Computed values

formula, symmetry, case, functional, result, lab value
MgHfO3, "R3c, no. 161", -, HSE06, calculated band gap 6.96 eV, -
NiGeO2, Pnma, -, HSE06, formation energy -1.25 eV/atom, -
Ti2TaO6, C2/m, -, r²SCAN+U, density 6.42 g/cm³; energy above competing phases 48 meV/atom, -
MgCoGa, "Cmcm, no. 63", (0 2 1) facet, r2SCAN, surface energy 1.36 J/m2, -
UO2, Fm-3m, -, r2SCAN, bulk modulus 200 GPa, bulk modulus = 210 GPa (angle-dispersive high-pressure XRD)
Sr2MnSn2O8, C2/m, -, r²SCAN+U, formation energy -2.40 eV/atom, -
CuMn2(PO4)2, P-1, -, derived from the RPA on the spins' coupling (on r²SCAN+U's orbitals), lead of the best antiparallel order over parallel spins by the RPA 11 meV per magnetic atom, -
Mg9Si5, P63/m, (10-12) surface, r2SCAN, work function 4.17 eV, -